rev-vdW-DF2 run on the reaction CHC* → C2* + H* on Mo/Si-terminated tetragonal MoSi2(110) (remark: not checked against measurements) finished: ΔE_rxn (species adsorbed separately) = 0.21 eV
RPBE//r2SCAN+rVV10 run on fluorine-terminated m-HfO2(-111) with a F surface density of 18.3 nm⁻², ligand transfer F* + NbCl5 → Cl* + NbFCl4, which hands Cl to a top Hf atom (originally bonded to 5 F and 3 O), 1.31 nm² cell (remark: not checked against measurements; the product has a lower form; the starting site has a lower form; the surface is metastable, as it has a lower form) finished: ΔE_rxn from the most strongly bound state found to the separated products = -0.24 eV
RPBE//r2SCAN+rVV10 run on a-Si3N4 surface at coverages of 4.3 nm⁻² for NH2 and 4.3 nm⁻² for NH, etch step (*N)2(*NH)Si(NH2) + HF(g) → (*N)(*NH)SiF(NH2) + *NH (HF breaking the Si-N back bond (to *N)), at the Si that starts bonded to N at 1.71, N at 1.71, N at 1.81 and N at 1.85 Å, whose 1.85 Å bond breaks, 1.16 nm² cell (remark: not checked against measurements; its edge-sharing tetrahedra may be unusually reactive; one patch of a glass that a learned potential made; one site of one small amorphous model; the surface is metastable, as it has a lower form) finished: ΔE (separated reactants → product) = -1.75 eV
r2SCAN+rVV10 run on borophosphosilicate glass (Si28B6P4O75, B:P:Si = 3:2:14), reaction Si-O + CH3OH → Si-OCH3 + H-O of one molecule with one Si-O bond, at one 1.63 Å bond picked for a low transition state, with the attacked Si bonded to 4 O, and the leaving O to 1 P and 1 Si at an angle of 151° to the bond (remark: this method missed its lab check on reaction energies; the glass is a bond-switching model) finished: reaction energy ΔE referenced to the isolated molecule and the bare glass, negative if favorable = -0.60 eV
rev-vdW-DF2 run on surface reaction Hacac(ads) → acac(ads) + H(ads) on Rh(100), Hacac: acetylacetone (enol), acac: acetylacetonate (remark: not checked against measurements) finished: ΔE_rxn (species adsorbed separately) = 0.03 eV
RPBE//r2SCAN+rVV10 run on otherwise H-covered Ge(110), reaction Br* + H* → HBr(g) (recombinative desorption) at two top atoms that face each other across a trough (Ge-Br and Sn-H), 1.36 nm² cell (remark: not checked against measurements) finished: energy change of reaction, final state = separated products = 1.53 eV, energy change of reaction up to the adsorbed products = 1.57 eV, desorption energy of the gas-phase product = -0.05 eV
rev-vdW-DF2//r2SCAN+rVV10 run on F-covered RuAl(110) (9.0 F/nm² on the terrace), etch step *RuF4 + *F → RuF5(g) (the Ru is an adatom, and takes F from the terrace), 1.00 nm² cell (remark: not checked against measurements; its electronic state is in doubt; r2SCAN+rVV10's magnetism here may be an artefact; the initial surface has a lower form) finished: reaction energy to the adsorbed product in its most stable configuration found = 0.24 eV
optB88-vdW//rev-vdW-DF2 run on the reaction Hf(NH2)I3* → HfI3* + NH2* on Hf/N-terminated HfN(100) (remark: this method puts whole depositions too far uphill) finished: ΔE_rxn (species adsorbed separately) = 1.27 eV
RPBE//rev-vdW-DF2 run on SiClCH3* dissociation to CH3* and SiCl* on the mixed Ni/Si termination of NiSi(010) (b < a < c setting) (remark: not checked against measurements) finished: ΔE_rxn (species adsorbed separately) = -0.30 eV
rev-vdW-DF2 run on NiCl2* → NiCl* + Cl* on the Ni-terminated (100) surface of δ-Ni2Si (b < a < c setting) with 7.6 CH3/nm² preadsorbed, 1.05 nm² cell (remark: this method puts whole depositions too far uphill; the surface itself rearranges; the layer rearranges into a higher form than its reference, and a lower one may exist; the search may have missed a lower arrangement of the layer) finished: ΔE_rxn (species adsorbed separately) = -0.46 eV
rev-vdW-DF2//r2SCAN+rVV10 run on clean GaN(000-1) 2x2, Ga adatom model, reaction Zn(C2H5)2(g) → ZnC2H5* + C2H5* (dissociative adsorption; ZnC2H5 goes to the N rest atom and C2H5 to the Ga adatom) at an adatom and the nearest rest atom (bare Ga and bare N), 1.05 nm² cell (remark: not checked against measurements) finished: reaction energy ΔE, separated reactants → product = -3.34 eV
r2SCAN+rVV10//rev-vdW-DF2 run on the reaction AlH2(N(CH3)3)* → AlH2* + N(CH3)3* on Al-terminated NiAl(100) (remark: this method puts whole depositions too far uphill) finished: ΔE_rxn (species adsorbed separately) = 0.13 eV